DFT results

DFT (r2SCAN) predicts that rock-salt HfN (Fm-3m) has a calculated density of 13.82 g/cm3, a ΔE vs. competing phases of 37 meV per atom, a cohesive energy of the solid of 7.52 eV per atom and a density of states at the Fermi level of 0.30 per eV per atom. Experimentally, it has a density of 13.84 g/cm³ (cubic, theoretical) and a cohesive energy of 8.03 eV per atom (NaCl type).